Simulation summary

TiPtSTe3 [P3m1], P substituting for S, 1 in 4 by r²SCAN+D3(BJ) → substitution energy 1.34 eV
Fe3Al [Fm-3m], Hf substituting for Al, 1 in 8 by r²SCAN+rVV10 → substitution energy 0.61 eV
CuAl2-type NiTa2 [I4/mcm], Bi at the Ta position, 1 in 16 by DFT (PBEsol) → substitution energy 1.42 eV
Ni3RuSi4 [R3], Bi at the Si position (next to 6 Ni, 1 Ru and 6 Si), 1 in 16 by vdW-DF-cx (remark: doubtful: it includes the strain energy of another functional's geometry) → substitution energy 3.29 eV
C14 Be2W [P63/mmc], Zr substituting for W, 1 in 12 by DFT (PBEsol) → substitution energy 1.30 eV
C54 Al2Ru, Cd at the Ru position, 1 in 8 by HSE06 hybrid DFT (remark: doubtful: it includes the strain energy of another functional's geometry) → substitution energy 5.32 eV
HfNiP [P-6m2], Al at the Ni position, 1 in 12 by r2SCAN meta-GGA → substitution energy 2.09 eV
NbFe4Rh [F-43m], Hf substituting for Nb, 1 in 4 by DFT (PBEsol) → substitution energy -0.37 eV